compound  space group  case  method  remark  result
cubic Y2O3  Ia-3  potassium interstitial  r2SCAN  this charge state isn't settled  Q_Bader(K), q = +1 0.73 e; Q_Bader(K), q = -1 0.71 e
alpha-Si3N4  P31c  K on Si's site, on the 6c site with 4 N neighbours at a mean 1.74 Å  r2SCAN  -  Q_Bader(K), q = 0 0.77 e; Q_Bader(K), q = -1 0.76 e; Q_Bader(K), q = -2 0.76 e; Q_Bader(K), q = -3 0.75 e
zinc-blende GeSi  -  potassium interstitial  r2SCAN  -  Q_Bader(K), q = +1 0.53 e
zinc-blende AlAs  F-43m  interstitial K  r2SCAN  -  Q_Bader(K), q = +1 0.57 e
AlN  -  potassium on the aluminum site  r2SCAN  -  Q_Bader(K), q = -2 0.68 e